First-principles data

amorphous InGaZnO4 of low density (5.53 g/cm³), O atom (bonded to 1 In, 1 Ga and 2 Zn; 2.71 Å from the defect) at an O vacancy (charge 0; the missing O was bonded to 1 In, 1 Ga and 1 Zn; nearest metals Zn at 1.4 Å, Ga at 1.7 Å, In at 1.9 Å, Zn at 2.8 Å and Zn at 3.4 Å) | r2SCAN (remark: not checked against measurements; a learned potential made the glass; with the core hole its sign may differ) | O 1s binding energy shift in the initial-state approximation, relative to the O mean in the pristine film 0.10 eV | change in the atom's initial-state O 1s binding energy on introducing the defect 0.14 eV
CH₃CH* + O* → CH₂CH* + OH* step on the (0001) surface of Co | RPBE//rev-vdW-DF2 (remark: not checked against measurements) | reaction energy with each species adsorbed separately 0.32 eV
AlH₂(PH₃)⁻ + H dissociation channel of electron attachment to an isolated AlH₃(PH₃) molecule | PBE0-D3(BJ)//ωB97X-D3(BJ) (remark: not checked against measurements) | 0 K thermochemical threshold energy 2.57 eV
metal-ferroelectric-metal stack of (111)-oriented Pca2_1 Hf₀.₅Zr₀.₅O₂ and Si-terminated CoSi₂(111) at zero bias, 6 cation planes thick, ordered alloy, fluorite-type CoSi2 strained to fit the film, abrupt single-domain model, polarization counted from cubic fluorite | PBEsol on r²SCAN+rVV10 geometries (remark: the same calculation in HSE06 missed its lab check) | electron barrier height for polarization directed away from the interface 1.24 eV | φ_Bn at the interface where P points from the film into the electrode 1.28 eV | p-type Schottky barrier with polarisation pointing away from the interface 2.81 eV | depth of the valence-band maximum below the electrode Fermi level (P toward the interface) 2.77 eV
clean (010) face of orthorhombic NiSi (Pnma, shortest axis b), surface Si atom (bonded to 4 Ni and Si, and to Cl and Mo of the adsorbate; level with the adsorbate-free surface's top heavy atom) beside intact adsorbed MoCl5, coverage 0.89 per nm² | RPBE ΔSCF on r²SCAN+rVV10 geometries (remark: its lab check passed, but had no case like this; the thin slab distorts; the surface is metastable, as it has a lower form; partly dissociated, with a bond stretched by over 18%; at best metastable, as a reacted form is lower) | Si 2p3/2 binding energy (referenced to the Fermi level, calibrated to one measured line) 100.09 eV | Si 2p3/2 relative binding energy (substrate line set to zero) 0.41 eV
electron-induced fragmentation of gas-phase CrCl into Cl⁺, a neutral chromium atom and 2 outgoing electrons | B2GP-PLYP-D3(BJ)//ωB97X-D3(BJ) (remark: not checked against measurements) | 0 K thermochemical threshold energy 16.73 eV
acetic acid adsorbed on amorphous Al2O3 with 7.2 OH per nm², coverage 0.90 per nm², intact | HSE06-D3//r²SCAN+rVV10 (remark: not checked against measurements; one small patch, and a learned potential made the glass; the surface is metastable, as it has a lower form) | adsorption energy E_ads (negative = exothermic) -1.33 eV
Ca-Zr co-doped wurtzite GaN with 8.33% Ca and 8.33% Zr on the cation sites, (0001) film at +2% biaxial strain, one quasi-random Ga40Ca4Zr4N48 cell | r2SCAN (remark: not checked against measurements) | √(C_33^D/ρ) 7.11 km s⁻¹
reaction Ti(CH3)2Cp2* → Ti(cyclo[CCHCHCHCH])(CH3)2(Cp)* + H* on Si-terminated C49-TiSi2(021) (axes a < c < b) | RPBE//rev-vdW-DF2 (remark: this method puts whole depositions too far uphill) | reaction energy with each species adsorbed separately 0.24 eV
the gas-phase ion-pair formation e⁻ + SnMe3(OSiH3) → SnMe3⁺ + SiH3O⁻ + e⁻ | PBE0-D3(BJ)//ωB97X-D3(BJ) (remark: not checked against measurements) | 0 K thermochemical threshold energy 7.45 eV
gas-phase reaction Pt(CH₂CHCH₂)₂ + HCl → Pt(CH₂CHCH₂)Cl + CH₃CHCH₂ | CCSD(T)//ωB97X-D3(BJ) (remark: the same calculation in ωB97M-V missed its lab check on transition metals' reaction enthalpies) | reaction enthalpy ΔH_r (298 K) -16.4 kJ mol⁻¹
rhombohedral SrCu₂Ga in R3̄m | TASK (remark: not checked against measurements) | ballistic-limit conductance per cross-sectional area, current crossing the (0001) plane 0.180 ×10¹⁵ S/m² | ballistic-limit conductance per cross-sectional area, current crossing the (101̄0) plane 0.735 ×10¹⁵ S/m² | ballistic-limit conductance per cross-sectional area, current crossing the (112̄0) plane 0.722 ×10¹⁵ S/m² | ballistic-limit conductance per cross-sectional area, current crossing the (101̄1) plane 0.715 ×10¹⁵ S/m² | orientation-averaged ballistic conductance per unit area 0.590 ×10¹⁵ S/m²